Computed values

triclinic Au8Ca2Sn in P-1, triclinic, neutral Ca interstitial, 33 atoms per supercell / DFT-HSE06 (remark: doubtful: the cell, or its vacuum, may be too small for this result) / density of states within about 0.4 eV of the Fermi energy 0.249 states/eV per atom
tetragonal As4CaLi2Zr in P4mm, tetragonal, neutral vacancy on the Zr sublattice, 32 atoms per supercell / DFT-r2SCAN / density of states within about 0.4 eV of the Fermi energy 0.410 states/eV per atom
Ta2N in P-31m / optB88-vdW / density of states within about 0.4 eV of the Fermi energy 0.379 states/eV per atom
rhombohedral Au2InSr in R-3m, rhombohedral, Ge substitutional on In, site fraction 1/8 / DFT-HSE06 / density of states within about 0.4 eV of the Fermi energy 0.393 states/eV per atom
hexagonal MoS4Ta in P-6m2, hexagonal, I substitutional on S (next to 3 Mo), site fraction 1/16 / DFT (LDA) / density of states within about 0.4 eV of the Fermi energy 0.374 states/eV per atom
NpCo2 in Fd-3m, neutral Co vacancy, 24-atom cell / PBEsol+SOC (remark: doubtful) / density of states within about 0.4 eV of the Fermi energy 2.150 states/eV per atom / net spin magnetisation per cell 8.38 μB / maximum local spin moment 1.776 μB / magnitude of the largest atomic orbital magnetic moment 1.375 μB
trigonal tantalum diboride in P-3m1, trigonal, Ba substitutional on Ta, site fraction 1/18 / optB88-vdW / density of states within about 0.4 eV of the Fermi energy 0.305 states/eV per atom
1T-zirconium ditelluride, Ga substitutional on Zr, with 11.1% gallium / DFT (LDA) / density of states within about 0.4 eV of the Fermi energy 0.372 states/eV per atom
LaRh6Ge4 in P-6m2 / DFT-HSE06 / density of states within about 0.4 eV of the Fermi energy 0.294 states/eV per atom
Ti2TaNbC2 in P3m1, neutral C vacancy (next to 3 Nb and 3 Ta), 48-atom cell / DFT-HSE06 / density of states within about 0.4 eV of the Fermi energy 0.514 states/eV per atom
tetragonal Pt2YZn in P4/mmm, tetragonal, neutral Zn-on-Y antisite defect, 32 atoms per supercell / DFT-HSE06 / density of states within about 0.4 eV of the Fermi energy 0.219 states/eV per atom
triclinic Al9Mo2Ni in P1, triclinic, neutral vacancy on the Al sublattice (site 1 of 5), 36 atoms per supercell / MS-B86bl / density of states within about 0.4 eV of the Fermi energy 0.481 states/eV per atom
orthorhombic As3Sc4Te in Cmmm, orthorhombic, Zr substitutional on Sc (next to 5 As and 1 Te), site fraction 1/16 / DFT-PBEsol / density of states within about 0.4 eV of the Fermi energy 0.327 states/eV per atom
orthorhombic SiTaV in Pnma, orthorhombic / DFT-PBEsol / density of states within about 0.4 eV of the Fermi energy 0.447 states/eV per atom / Hill shear modulus 126.9 GPa / E_VRH 319.7 GPa / Poisson's ratio (Voigt–Reuss–Hill average) 0.259 / longitudinal wave velocity of the polycrystalline aggregate 6.227 km s⁻¹ / transverse sound velocity v_t of the polycrystalline aggregate 3.549 km s⁻¹
cubic AgMo6Pt in Pm-3, cubic, neutral Ag-on-Pt antisite defect, 32 atoms per supercell / rSCAN / density of states within about 0.4 eV of the Fermi energy 0.856 states/eV per atom
orthorhombic Ag5Au6Cu in Immm, orthorhombic / HSE12s / density of states within about 0.4 eV of the Fermi energy 0.228 states/eV per atom
tetragonal Co2RuTa in I4/mmm, tetragonal / HISS / density of states within about 0.4 eV of the Fermi energy 0.517 states/eV per atom
monoclinic Ag5Au2Zn4 in C2/m, monoclinic, Ga substitutional on Zn (next to 7 Ag, 2 Au and 3 Zn), site fraction 1/12 / TASK / density of states within about 0.4 eV of the Fermi energy 0.208 states/eV per atom
orthorhombic Ga2Sc5Sn in Fmmm, orthorhombic, neutral Sc-on-Ga antisite defect, 32 atoms per supercell / DFT-r2SCAN / density of states within about 0.4 eV of the Fermi energy 1.011 states/eV per atom
cubic MgPtSn in F-43m, cubic / DFT-PBEsol / density of states within about 0.4 eV of the Fermi energy 0.424 states/eV per atom
Sc9Al3N2 in P-3m1, neutral N vacancy, 28-atom cell / DFT-PBEsol / density of states within about 0.4 eV of the Fermi energy 0.854 states/eV per atom
monoclinic AuSc4Se3 in P2/c, monoclinic, neutral Se-on-Sc antisite defect (next to 1 Au and 5 Se), 32 atoms per supercell / DFT-r2SCAN / density of states within about 0.4 eV of the Fermi energy 0.501 states/eV per atom
monoclinic CHf5N7Nb3 in Pm, monoclinic, neutral C interstitial, 32 atoms per supercell / vdW-DF-cx / density of states within about 0.4 eV of the Fermi energy 0.330 states/eV per atom
trigonal Cr3HfN6Ti2 in P3m1, trigonal, neutral vacancy on the N sublattice (site 2 of 6), 48 atoms per supercell / DFT-r2SCAN / density of states within about 0.4 eV of the Fermi energy 0.309 states/eV per atom / near-E_F spin polarization 1.84 % / net spin magnetisation per cell 31.01 μB / maximum local spin moment 2.559 μB